First-principles data

Experiment gives Cu (Fm-3m) a mean surface energy of 1.72 J/m² (at melting point). A (111)-oriented surface of Cu (copper) (4.2 Å thick film) was studied in r²SCAN (remark: doubtful: it includes the strain energy of another functional's geometry), where its surface energy per unit area equals 1.5 J/m².
A tin-on-antimony substitution (SnSb) (site 1 of 2) in As1 In4 P1 Sb2 in I$\bar{4}$ (site fraction 1/8) was studied in r²SCAN, where its calculated occupied-unoccupied gap equals 0.000 eV.